TaCl<sub>5</sub> adsorbed on the CH<sub>3</sub>CH(CH<sub>2</sub>)CH<sub>3</sub>-precovered Al-terminated Al<sub>3</sub>Ta(110) surface (3.6 CH<sub>3</sub>CH(CH<sub>2</sub>)CH<sub>3</sub>/nm²), simulation cell of 1.4 nm² in the surface plane | rev-vdW-DF2 (remark: the layer rearranges into a higher form than its reference, and a lower one may exist) | shortest bond from adsorbate Ta to surface Ta: 2.93 Å | shortest bond from adsorbate Ta to surface Al: 3.10 Å | shortest bond from adsorbate Cl to surface Al: 2.30 Å | longest Ta-Cl bond length within the adsorbate: 2.48 Å